First-principles data

DFT-PBEsol gives InAlSb2 in P3m1 a volume per atom of 31.9 Å³/atom. DFT-PBEsol predicts that CoNi5 in P-62m (-1% biaxial strain in the (0001) plane) has a near-Fermi-level density of states (DOS, window half-width ≈ 0.2 eV) of 1.466 states/eV per atom, a DOS spin polarization near EF of -79.14 %, a largest local magnetic moment (spin contribution) of 1.763 μB, an E_strain of 3.135 meV/atom and a ⟨σ∥⟩ (tension positive) of -4.741 GPa. EAM (force field) gives Co₂Pd₅Ni₅ in C2/m (remark: without LO-TO splitting) a top zone-centre optical mode of 260 cm-1. DFT-PBEsol gives Nb₆AgHg₃ in Amm2 a near-Fermi-level density of states (DOS, window half-width ≈ 0.2 eV) of 0.585 states/eV per atom, a Voigt–Reuss–Hill shear modulus of 49.03 GPa, a modulus of elasticity (Hill average) of 131.9 GPa, a ν_VRH of 0.345, a longitudinal sound velocity vl (polycrystalline) of 4.242 km/s and a S-wave velocity of the polycrystalline material of 2.062 km/s. vdW-DF3-opt1 predicts that CClN in I4mm (P = 1.5 GPa) has a calculated min. direct gap of 4.584 eV. HISS predicts that MoNbS₄ in Amm2 (remark: doubtful: it includes the strain energy of another functional's geometry) has a total-energy difference E − E(ordered Pmmn) of 10.76 meV/atom. DFT (r2SCAN) gives ZrTiO₄ in P2₁ a shortest Ti–neighbor distance in the first coordination shell of 1.836 Å and a longest Ti–neighbour distance in the first coordination sphere of 2.286 Å. OFR2 gives NpSi3 in P4/mmm a volume per atom of 15.8 Å³/atom. WC predicts that Mg₇Se₆Te in R3m (remark: doubtful: it includes the strain energy of another functional's geometry) has an E_form of -1.18 eV atom⁻¹. DFT (r2SCAN) gives Sr₂MgAl₃ in Cm a lattice parameter a of 11.51 Å, a b lattice parameter of 4.831 Å, a lattice parameter c of 8.009 Å, a theoretical density of 2.888 g/cm^3, an average nearest-neighbor distance ⟨dNN⟩ of 2.966 Å and a β (conventional cell) of 133.6 degrees. TM predicts that Ta₃MoSi₂ in Fmm2 (remark: doubtful: it includes the strain energy of another functional's geometry) has an E_form of -0.61 eV atom⁻¹. DFT (r2SCAN) predicts that Co₂Rh₅Pt in I4/mmm has a calculated E_gap of 0.00 eV. BEEF-vdW gives Ba₃Mn₂S₆ in I4/mmm (opposite spins on successive (110) layers) a near-Fermi-level density of states (DOS, window half-width ≈ 0.4 eV) of 0.463 states/eV per atom and a largest local magnetic moment (spin contribution) of 3.309 μB. DFT (r2SCAN) predicts that ScTi2MnO6 in R3 has an E_form of -3.16 eV atom⁻¹. r2SCAN+D3(BJ) predicts that C₆H₁₀O₆ in C2 (P = 6 GPa) has a hole effective mass (harmonic mean over directions) of 1.861 m₀. DFT (LDA) predicts that Mo₂Al₃ in I4/mmm (P = 3 GPa) has a near-Fermi-level density of states (DOS, window half-width ≈ 0.2 eV) of 0.529 states/eV per atom. DFT (r2SCAN) gives CdZnSiO₄ in P2/m an E_form of -2.00 eV atom⁻¹. DFT (r2SCAN) predicts that NbSi in Cmmm has a volume per atom of 15.7 Å³/atom. BEEF-vdW gives BaMg₂Ag₄ in I4/mmm an optical reflectivity at a wavelength of 589 nm of 70.74 %, a RI at 589 nm of 1.351, an extinction coefficient k at 589 nm of 3.597, a RI at 193 nm of 0.872 and an extinction coefficient k at 193 nm of 1.363. AM05 gives Zr₂CuAsP in P3m1 a calculated E_gap of 0.00 eV. RPA@r2SCAN predicts that ScGa₂YN₄ in Pmm2 has an E_form of -0.98 eV atom⁻¹. r2SCAN+rVV10 predicts that Fe₂WCSn in P4/mmm (biaxially strained by -2% in the (001) plane) has a total magnetic moment per atom of 0.77 μ_B/atom. SevenNet-0 (machine-learned potential) gives Ti3NbFe2 in P4/mmm a second-order elastic constant C44 of 27.00 GPa, a ν_VRH of 0.418, a longitudinal sound velocity vl (polycrystalline) of 5.555 km/s, a S-wave velocity of the polycrystalline material of 2.081 km/s and a Debye temperature ΘD from the average sound velocity of 287.6 K. DFT-PBEsol predicts that U₂Ni₃Al in P6₃/mmc has a theoretical density of 12.91 g/cm^3, an average nearest-neighbor distance ⟨dNN⟩ of 2.507 Å, a lattice parameter a of 5.144 Å, a lattice parameter c of 7.624 Å and a mean Ni-site bond distance (CN = 12) of 2.708 Å. DFT-PBEsol predicts that ZnAl₂HfN₄ in I4̄2m has an incompressibility of 180 GPa. SevenNet-l3i5 (machine-learned potential) predicts that UFe₄C₄ in I4/m (remark: doubtful: the cell is unstable against strain in DFT) has a Voigt–Reuss–Hill shear modulus of 66.00 GPa, a modulus of elasticity (Hill average) of 174.7 GPa, a second-order elastic constant C11 of 244.8 GPa, a second-order elastic constant C12 of 104.8 GPa, a second-order elastic constant C13 of 122.8 GPa and a second-order elastic constant C33 of 313.0 GPa. DFT (r2SCAN) gives Mg₂Cu₃Si in R3̄m a near-Fermi-level density of states (DOS, window half-width ≈ 0.2 eV) of 0.239 states/eV per atom. DFT-PBEsol predicts that W₃Pd₂ in I4/mmm (biaxially strained by +3% in the (110) plane) has a near-Fermi-level density of states (DOS, window half-width ≈ 0.2 eV) of 0.765 states/eV per atom and a ⟨σ∥⟩ (tension positive) of 2.790 GPa. SevenNet-0+D3(BJ) (machine-learned potential) predicts that CH₄N₂Se in P4/nmm (remark: doubtful: it relaxed to a cell whose proportions differ from the given one's by over 8%) has an incompressibility of 23 GPa. DFT-PBEsol gives Ni₂GaSnAl in P2/m a volume per atom of 14.8 Å³/atom. PET-OMAD-S (machine-learned potential) gives Cu2Zn3Ga3 in R32 a Voigt–Reuss–Hill shear modulus of 34.33 GPa, a modulus of elasticity (Hill average) of 91.42 GPa, a second-order elastic constant C11 of 133.5 GPa, a second-order elastic constant C12 of 67.32 GPa, a second-order elastic constant C13 of 69.87 GPa and a second-order elastic constant C33 of 132.9 GPa. DFT-PBEsol predicts that Sn₂Cd₆Se₆TeS in Imm2 (fixed Sn₂Ge₆Se₆TeS cell) has a near-Fermi-level density of states (DOS, window half-width ≈ 0.4 eV) of 0.153 states/eV per atom.